DFT results

- La₂Ga₆Al (P3̄m1, No. 164): DFT (r2SCAN) formation energy per atom -0.58 eV/atom
- CH5N7O3 (C2/c): r²SCAN+rVV10 formation energy per atom -0.14 eV/atom
- C5H6ClCrNO3 (Cc): r²SCAN+rVV10 formation energy per atom -0.54 eV/atom
- Ru₆Al₅Ge (Cmmm, No. 65): DFT (r2SCAN) formation energy per atom -0.66 eV/atom
- NaTlCaCl6 (P-31c): r²SCAN+rVV10 formation energy per atom -1.82 eV/atom
- FeTeS (Pmn21): DFT (r2SCAN) formation energy per atom -0.20 eV/atom
- Na₃Tl(TeO₃)₂ (P3̄, No. 147): DFT (r2SCAN) formation energy per atom -1.41 eV/atom
- Ti₂Mn₃Si₄ (Cmce, No. 64): DFT (r2SCAN) formation energy per atom -0.43 eV/atom
- La2NiGe (Pnma): DFT (r2SCAN) formation energy per atom -0.69 eV/atom
- ZrTa2 (P63/mmc): DFT (r2SCAN) formation energy per atom 0.06 eV/atom
- TiNb₆Rh₂ (C2/m, No. 12): DFT (r2SCAN) formation energy per atom -0.29 eV/atom
- TlNd(SeO₄)₂ (C2/m, No. 12): DFT (r2SCAN) formation energy per atom -1.45 eV/atom
- Mg2Nb2Ir3 (R-3m): DFT (r2SCAN) formation energy per atom -0.49 eV/atom
- Y4SbAsTe2 (P2/m): r²SCAN+rVV10 formation energy per atom -1.64 eV/atom
- Sc₂Ru₅Si₃ (Cmc2₁, No. 36): DFT (r2SCAN) formation energy per atom -0.70 eV/atom
- Cs₂Pb₂Cl₅F (Amm2, No. 38): r²SCAN+rVV10 formation energy per atom -1.98 eV/atom
- As₄Se₂S₃ (C2/c, No. 15): r²SCAN+rVV10 formation energy per atom -0.06 eV/atom
- Mg6Pt2Ag (P-3m1): DFT (r2SCAN) formation energy per atom -0.50 eV/atom
- BaFeO₄ (Pnma, No. 62): r²SCAN+U formation energy per atom -1.72 eV/atom
- La₆Ni₂Cu (Immm, No. 71): DFT (r2SCAN) formation energy per atom -0.16 eV/atom
- CePt4P2 (Pnma): DFT (r2SCAN) formation energy per atom -0.98 eV/atom
- CsZn₂AsH₂ (Cmcm, No. 63): DFT (r2SCAN) formation energy per atom -0.30 eV/atom
- NaLi₃Ge₂ (Pnma, No. 62): DFT (r2SCAN) formation energy per atom -0.35 eV/atom
- Ti6Ga3Al (P21/m): DFT (r2SCAN) formation energy per atom -0.41 eV/atom
- Fe5Zn3 (Cmmm): DFT (r2SCAN) formation energy per atom 0.00 eV/atom
- 6H-RbMgCl₃ (P6₃/mmc, No. 194): r²SCAN+rVV10 formation energy per atom -2.31 eV/atom
- C₁₂H₉ClN₂O₂Ru (P1̄, No. 2): r²SCAN+rVV10 formation energy per atom -0.20 eV/atom
- Ca₆Al₂N (I4/mmm, No. 139): DFT (r2SCAN) formation energy per atom -0.44 eV/atom
- Tl5InCl6 (C2/m): r²SCAN+rVV10 formation energy per atom -1.13 eV/atom
- Ba₆MgAu₂ (Immm, No. 71): DFT (r2SCAN) formation energy per atom -0.38 eV/atom
- ZrTiNi₂ (P2₁/m, No. 11): DFT (r2SCAN) formation energy per atom -0.42 eV/atom
- Cs₂HgI₄ (P2₁/m, No. 11): r²SCAN+rVV10 formation energy per atom -1.20 eV/atom